Computed values

formula & space group & system & functional & remark & result \\
\hline
InAl$_3$P$_3$As & P3m1 & - & HSE06 & - & calculated band gap 2.1 eV \\
AgCu & Pmma & - & SCAN & doubtful: it includes the strain energy of another functional's geometry & formation energy 0.1 eV per atom \\
B2 PdCu & - & (111) plane strained biaxially by -1.5%, remaining dimensions unchanged & SCAN & - & density of states within about 0.2 eV of the Fermi level 0.863 states/eV per atom; mean Fermi velocity 3.394 10⁵ m/s; energy relative to the unstrained cell 11.38 meV/atom; mean in-plane stress, positive in tension -8.128 GPa \\
Nb$_4$Co$_3$Ir & I4/mmm & uniaxially strained by -4.5% along [110], zero transverse strain & PBEsol & - & calculated band gap 0.0 eV \\